{"compound": "second transition state in the aqueous cleavage of the Hf-N bond of Hf(OH)3-NHHf(OH)3 (a cluster model of the oxidised surface of a nitride of Hf) by HF2⁻", "system": "3 further explicit waters, etchant at 1 mol/L, a path on which the metal first binds the new group; at this point: Hf-F forms", "method": "ωB97M-V/SMD//B3LYP-D4", "Wiberg bond index of the Hf–N bond to the leaving group": 0.45, "IAO-derived charge of the hafnium center [e]": 1.73, "IAO atomic charge on the departing N atom [e]": -0.99, "forming-bond Hf–F Wiberg index": 0.13}
{"compound": "bare monoclinic ZrO2(-111)", "system": "Ta atom (in C12H29N3Ta; bonded to 3 N, and to O of the surface) of reacted Ta(NtBu)(NEt2)3 (split into C12H29N3Ta (on O and Zr) and C4H10N (on Zr)), coverage 0.56 per nm²", "method": "r2SCAN ΔSCF on r2SCAN+rVV10 geometries", "remark": "its lab check passed, but had no case like this; its calibration, in a metal, may not carry over; other products may be lower; less sure for a transition metal in a compound", "Ta 4f7/2 BE (vs. E_vac of the adsorbate-free surface, one-point calibration to experiment) [eV]": 30.01}
{"compound": "O₂(ads) → 2 O(ads) on acac-covered Ir(111) (3.1 ligands nm⁻²)", "system": "1.61 nm² cell, acac: acetylacetonate", "method": "optB88-vdW//rev-vdW-DF2", "remark": "the same calculation in rev-vdW-DF2 missed its lab check on clean surfaces' barriers; the layer has a lower arrangement that the search missed; counts from the reactant's rearranged layer; the search may have missed a lower arrangement of the layer; any barrier to entering the layer is left out", "energy of the activated complex relative to the reactant in the gas phase [eV]": -1.46}
{"compound": "8-formula-unit BaTiO₃ perovskite supercell with 4 Na substituted for Ba and 4 Ta for Ti", "system": "one quasi-random cell, stress-free", "method": "r2SCAN+rVV10", "remark": "not checked against measurements", "energy of formation from the perovskites, 0.5 BaTiO₃ + 0.5 NaTaO₃ [meV per formula unit]": 168.8}
{"compound": "Al monomer at an A step (square microfacet) on Ti(0001)", "method": "transition-state theory on r2SCAN+rVV10 with PBEsol's prefactor", "remark": "this method missed its lab check on barriers; the prefactor is assumed, and may be tenfold off", "interlayer mass-transport rate per path, exchange mechanism, downward, at 25 °C [s⁻¹]": 1.9e+09, "interlayer mass-transport rate per path, exchange mechanism, downward, at 100 °C [s⁻¹]": 9.1e+09, "interlayer mass-transport rate per path, exchange mechanism, downward, at 250 °C [s⁻¹]": 5.3e+10, "interlayer mass-transport rate per path, exchange mechanism, downward, at 400 °C [s⁻¹]": 1.4e+11}
{"compound": "HfSi₂", "space_group": "Cmcm", "system": "(110) cleavage, C49 structure, axes c < a < b, cut between atomic planes 0.70 Å apart, with Si outermost on both sides", "method": "r²SCAN", "remark": "not checked against measurements; r2SCAN probably overstates the clean faces' magnetism", "rigid decohesion energy (sum over both surfaces, no relaxation) [J/m^2]": 4.18, "peak tensile stress in unrelaxed cleavage [GPa]": 26.3, "separation δ at maximum traction [angstrom]": 0.6, "rigid decohesion energy per bond crossing the cleavage plane [eV]": 0.71}
{"compound": "corundum (Al₂O₃)", "system": "Mo-on-Al substitution, charge -1, spin 1, about C3 symmetry", "method": "DD-PBE0 on HSE06 geometries", "total spin population on the Al atoms [electrons]": 0.04, "total spin population on the Mo atoms [electrons]": 1.60, "total spin population on the O atoms [electrons]": 0.36}
{"compound": "tetragonal SrTiO₃(001), SrO-ended, hydroxylated and restructured, bearing OH bridged between two Sr as well as lattice OH, with 5.0 HF nm⁻² adsorbed", "system": "1.21 nm² cell", "method": "r2SCAN+rVV10", "remark": "a rebuilt layer, which a real surface needn't reach; from a provisional projection", "mean ICOHP of the intact back bonds to Sr, Ti before the modification (surface O bonded to 1 H of the added atoms) [eV]": -1.70, "mean ICOHP of the intact back bonds to Sr, Ti after the modification (surface O bonded to 1 H of the added atoms) [eV]": -1.09}
{"compound": "ZrSiO4", "space_group": "I41/amd", "system": "N on O's site next to P on Si's site, in its lowest form at each charge", "method": "r²SCAN", "remark": "not checked against measurements", "minimum principal component of the elastic dipole tensor for q = 0 (positive = expansive) [eV]": -3.8, "middle principal value of the elastic dipole tensor Pij at q = 0 (positive = expands the crystal) [eV]": 0.4, "largest principal value of the elastic dipole tensor in charge state 0 (positive for lattice expansion) [eV]": 0.6}
{"compound": "InGaZnO₄", "space_group": "P2/m", "system": "Li-on-Zn substitution complexed with F in an interstitial position, with its cations ordered, net spin 2 μB at charge 0 and 1 μB at charge -1", "method": "HISS", "remark": "the same atoms are lower as another defect", "mass-weighted displacement ΔQ between charge states 0 and -1 [amu^½ Å]": 3.79, "peak atomic displacement for the 0/-1 charge-state pair [angstrom]": 0.23}
{"compound": "NiCp(NO) adsorbed on Ni/Si-terminated NiSi(111) precovered with 2.6 N(CH3)2 per nm²", "system": "1.16 nm² cell", "method": "rev-vdW-DF2", "remark": "the layer rearranges into a higher form than its reference, and a lower one may exist; an adsorbed state may be short-lived", "Bader charge on the adsorbate (net) [e]": -1.92, "work-function difference between the surface with and without the adsorbate [eV]": -0.08, "harmonic ν_max of the adsorbate [1/cm]": 3173}
{"compound": "O vacancy near the interfaces of HfO₂ over SiO₂ on Si(001)", "system": "2.8 Å into the amorphous HfO2 from interface 3, the second interface of SiO2 with HfO2, at a site bonded to 4 Hf", "method": "HSE06", "remark": "one site in one model; a metastable level; a nearby site is lower; a lower state of another sort isn't counted; this method missed its lab check", "charge transition level above the Si VBM for +1 → 0, at the fixed geometry of the initial charge state [eV]": 1.33, "E_relax after vertical transition (+1 → 0) [eV]": 1.00, "mass-weighted displacement ΔQ between charge states +1 and 0 [amu^½ Å]": 4.4}
{"compound": "Al(CH₂CHCH₂)I₂* → AlI₂* + CH₂CHCH₂* on Al-terminated NiAl(100)", "method": "RPBE//rev-vdW-DF2", "remark": "this method puts whole depositions too far uphill; an adsorbate has partly split", "reaction energy with each species adsorbed separately [eV]": -0.35}
{"compound": "CH₃-passivated Si(111) surface with every top Si atom bonded to one CH₃", "system": "one impact of a neutral 25 eV Ar atom, incident along the normal, on a line that passes 1.03 Å from H 2.3 Å above the top and 1.30 Å from H 2.3 Å above the top, slab at 0 K, depths below the host's highest atom, negative above it", "method": "r2SCAN molecular dynamics", "remark": "one trajectory, not a mean", "depth z of the projectile 1.2 fs into the simulation [angstrom]": -5.07, "depth z of the projectile 7.1 fs into the simulation [angstrom]": -4.42, "depth z of the projectile 13.1 fs into the simulation [angstrom]": -3.77, "depth z of the projectile 19.4 fs into the simulation [angstrom]": -3.13, "depth z of the projectile 26.2 fs into the simulation [angstrom]": -2.50, "depth z of the projectile 33.6 fs into the simulation [angstrom]": -1.89}
{"compound": "AbbA BcA-stacked parallel CdCl₂-on-GaSe heterobilayer", "system": "sites lettered from the bottom, anions in capitals, strained to a common lattice", "method": "r2SCAN+rVV10", "remark": "not checked against measurements", "valence band maximum with respect to the top-side vacuum level, at 0.21 of the Γ→K distance [eV]": -5.964, "fraction of the VBM state localized on layer 1 from the bottom [%]": 97, "fraction of the VBM state localized on layer 2 from the bottom [%]": 3, "conduction band minimum at Γ relative to the top vacuum level [eV]": -3.760, "layer-projected weight of the conduction band minimum (CBM) on layer 1 from the bottom [%]": 53, "layer-projected weight of the conduction band minimum (CBM) on layer 2 from the bottom [%]": 47}
{"compound": "4H-SiC", "space_group": "P6₃mc", "system": "Be-on-Si substitution complexed with a Cl-on-C substitution, 4H polytype, charge 0, spin 1/2, on the hexagonal site of C and the quasi-cubic site of Si, about C1 symmetry, nucleus: Cl with 3 Si at 2.21 to 2.50 Å and 1 Be at 2.23 Å, part of the defect, 2.5 Å from the atom with the most spin", "method": "PBEsol on HSE06 geometries", "remark": "the sign means little, as η is near 1", "eQV_zz/h for ³⁵Cl [MHz]": 16.1}
{"compound": "a single Ru adatom at an A step (with a square microfacet), with W in every third site of its edge, of Ru(0001)", "method": "transition-state theory on r2SCAN+rVV10 with PBEsol's prefactor", "remark": "this method missed its lab check on barriers; the slab's magnetism may be an artefact; the added element's arrangement is assumed; the prefactor is assumed, and may be tenfold off", "interlayer mass-transport rate per path, exchange mechanism, downward, at 25 °C [s⁻¹]": 740, "interlayer mass-transport rate per path, exchange mechanism, downward, at 100 °C [s⁻¹]": 64000, "interlayer mass-transport rate per path, exchange mechanism, downward, at 250 °C [s⁻¹]": 1e+07, "interlayer mass-transport rate per path, exchange mechanism, downward, at 400 °C [s⁻¹]": 1.8e+08}
{"compound": "a Si vacancy near the interface of Si4O5N2 on Si(001)", "system": "3.3 Å into the Si from interface 2, at a site bonded to 4 Si", "method": "HSE06", "remark": "one site in one model; a metastable level; includes a wider rearrangement of the stack; the carrier is trapped on other atoms nearby; its rebonding leaves an atom further out short of a bond; not converged with the cell's size; a broken-symmetry spin state; this method missed its lab check; includes rebonding", "charge transition level above the Si VBM for -2 → -1, at the fixed geometry of the initial charge state [eV]": 0.67, "E_relax after vertical transition (-2 → -1) [eV]": 0.45, "mass-weighted displacement ΔQ between charge states -1 and -2 [amu^½ Å]": 16.1}
{"compound": "F- and NH-containing amorphous Si₃N₄ after atomic rearrangement", "system": "one impact of a neutral 15 eV Ar atom, incident along the normal, aimed at a point 0.1 Å from the middle of the widest gap between the top atoms, on a line that passes 0.24 Å from H 1.7 Å below the top and 0.37 Å from N 2.5 Å below the top, slab at 0 K, depths below the host's highest atom, negative above it", "method": "r2SCAN molecular dynamics", "remark": "the total energy wasn't well conserved; one trajectory, not a mean; a learned potential made the glass", "potential energy change at 57.1 fs [eV]": 9.12, "potential energy change at 79.5 fs [eV]": 8.34, "potential energy change at 117.5 fs [eV]": 7.13, "potential energy change at 172.4 fs [eV]": 6.02, "potential energy change at 195 fs [eV]": 5.07, "potential energy change at 237.7 fs [eV]": 3.83}
{"compound": "amorphous In-Ga-Zn oxide (In:Ga:Zn = 1:1:4)", "system": "O atom (bonded to 4 Zn; 2.58 Å from the defect) at an O vacancy (charge 0; the missing O was bonded to 4 Zn; nearest metals Zn at 1.6 Å, Zn at 1.9 Å, Zn at 1.9 Å, Zn at 3.0 Å and In at 3.6 Å)", "method": "LAK on r2SCAN geometries", "remark": "such values missed their lab check; a learned potential made the glass", "nuclear quadrupole coupling constant C_Q of ¹⁷O [MHz]": 1.41}
{"compound": "bare Au(100) following hydrogen adsorption, 11.9 × 10¹⁴ cm⁻² H added", "system": "removal of one surface atom as Au(g), 1.34 nm² cell", "method": "RPBE//r2SCAN+rVV10", "remark": "not checked against measurements; an upper bound", "removal energy at the easiest site found, with any ligands taken from the surface [eV]": 2.82}
{"compound": "beta-Ga₂O₃", "space_group": "C2/m", "system": "Ca-on-Ga substitution complexed with a Ga vacancy defect, on the Ga site with 4 O neighbours at a mean 1.84 Å and the Ga site with 6 O neighbours at a mean 2.00 Å, net spin 1 μB at charge -1 and 0 μB at charge -2", "method": "r2SCAN + one-dimensional multiphonon theory with HSE06 coupling", "remark": "one charge is never the lowest (negative U); the carrier changes its orbital on the way; the host also self-traps holes; from an extrapolated curve; near or past the s-wave limit, so it only shows fast capture; such values missed their lab check badly, and real capture can be far faster", "direct multiphonon-emission cross section for valence-band hole capture at 300 K, q = -2 [cm²]": 1.4e-12}
{"compound": "wurtzite GaN", "space_group": "P63mc", "system": "Al on Ga's site next to Mg on Ga's site, charge 0, spin 1/2, about C1 symmetry, nucleus: N with 3 Ga at 1.90 to 1.91 Å and 1 Mg at 2.04 Å, 3.34 Å from the atom with the most spin", "method": "HSE06", "remark": "may not be the lowest state of this charge; not fully relaxed; the cell is far too small for this state", "smallest-magnitude principal value of the ¹⁴N hyperfine tensor [MHz]": -1.02, "intermediate-magnitude principal value of the ¹⁴N hyperfine tensor [MHz]": -1.03, "A(¹⁴N) principal value (largest in magnitude) [MHz]": 4.04, "core contribution to A_iso(¹⁴N) [MHz]": -1.69}
{"compound": "Pb2ZrTiO6", "space_group": "R3m", "system": "vanadium (V, which isn't a vacancy) on Pb's site, on the 3a site with 9 O neighbours at a mean 2.77 Å", "method": "r²SCAN", "d_min(V–O), q = +3 [angstrom]": 1.60, "Δr(V) from the lattice site, q = +3 [angstrom]": 1.07, "d_min(V–O), q = +1 [angstrom]": 1.96, "Δr(V) from the lattice site, q = +1 [angstrom]": 0.86, "d_min(V–O), q = 0 [angstrom]": 2.03, "Δr(V) from the lattice site, q = 0 [angstrom]": 0.77}
{"compound": "HfO₂:Al,Y (P21/c monoclinic), Al on 3.12% and Y on 3.12% of cation sites, compensating vacancies on 1.56% of O sites", "system": "stress-free, one quasi-random Hf30AlYO63 cell", "method": "r²SCAN", "mean static dielectric constant at fixed strain": 17.7, "lowest principal static dielectric constant at constant strain": 15.2, "intermediate principal static dielectric constant at constant strain": 18.7, "largest principal static dielectric constant at fixed strain": 19.3}
{"compound": "V_In centre in the near-interface region of Al₂O₃ on cation-terminated In₀.₅Ga₀.₅As(001)", "system": "0.3 Å into the In0.5Ga0.5As from interface 2, the lower cation-terminated (001) face of In0.5Ga0.5As against Al2O3, at a site bonded to 2 As + 3 O", "method": "HSE06", "remark": "one site in one model; the defect moves or rebonds away from this site; includes a wider rearrangement of the stack; not converged with the cell's size; this method missed its lab check; includes rebonding", "mass-weighted displacement ΔQ between charge states +1 and -1 [amu^½ Å]": 37.9}
{"compound": "aqueous cleavage of the Ge-H bond of Ge(GeH3)3-H (a cluster model of germanium) by HF with H3O⁺", "system": "3 further explicit waters, etchant at 1 mol/L, its parts already together, direct path with no adduct", "method": "r2SCAN-D4/SMD//B3LYP-D4", "remark": "this method missed its lab check; the change with temperature is unreliable; ωB97M-V's barriers for Ge and SiGe are far above those from measured etch rates", "lg(k/s⁻¹) per bond from Eyring theory at 80 °C and c(preassociated etchant) = 1 mol/L": -6.9}
{"compound": "bare Rh(100) following nitrogen adsorption, 3.5 × 10¹⁴ cm⁻² N added", "system": "removal of one surface atom as Rh(g), 1.15 nm² cell", "method": "rev-vdW-DF2//r2SCAN+rVV10", "remark": "not checked against measurements; an upper bound", "removal energy at the easiest site found, with any ligands taken from the surface [eV]": 6.64}
{"compound": "amorphous Ga-Zn-O with Ga:Zn = 1:2", "system": "Zn atom (bonded to 4 O; 3.99 Å from the defect) at interstitial H (charge -1; as H on metal; nearest metals Zn at 1.6 Å, Zn at 1.8 Å, Ga at 3.2 Å, Ga at 3.4 Å and Zn at 3.5 Å)", "method": "r²SCAN", "remark": "not checked against measurements; a learned potential made the glass; usually not the lowest form at this charge; includes a lasting rearrangement of the glass; without the cell's charged background, about 0.2 eV higher per unit of positive charge; with the core hole its sign may differ", "Zn 1s binding energy shift in the initial-state approximation, relative to the Zn mean in the pristine film [eV]": 0.03, "Zn 1s binding energy shift in the initial-state approximation, relative to the same atom without the defect [eV]": -0.06}
{"compound": "CHNH₂ on Al-terminated Ni₂Al₃(10-11)", "method": "rev-vdW-DF2", "remark": "this method missed its lab check", "ΔEf (vs. CH₄(g), NH₃(g), H₂(g)) [eV]": 0.50}
{"compound": "hydrogen interstitial (H_i) in amorphous Sn-Zn oxide with Sn:Zn = 1:2", "system": "154-atom sample no. 1", "method": "DD-PBE0", "remark": "a learned potential made the glass; not checked against measurements", "depth of the (+1/-1) level below the conduction band edge with each charge state at its most stable site and only the hydride counted at -1 [eV]": -0.42, "E_CBM − ε(+1/-1), each charge state in its own ground-state site [eV]": -0.08}
{"compound": "hydroxylated anatase TiO₂(001) surface with a terminal OH density of 4.7 nm⁻²", "system": "reaction O-Ti(NMe2)3* + O3 → O-Ti(NMe2)2(NMeCH2-OOOH)* (oxidant's insertion; following O-H* + Ti(NMe2)4 → O-Ti(NMe2)3* + HNMe2; the grafted Ti is bonded to one O of the surface), 1.28 nm² cell", "method": "transition-state theory on HSE06-D3(BJ)//r2SCAN+rVV10", "remark": "not checked against measurements; one determinant describes ozone poorly; the starting surface has a lower form", "log10 of the reaction rate per free site in s⁻¹ from the gas at 1 Torr and 300 °C": 4.5, "log10 of the reaction rate per free site in s⁻¹ from the gas at 1 Torr and 400 °C": 4.0}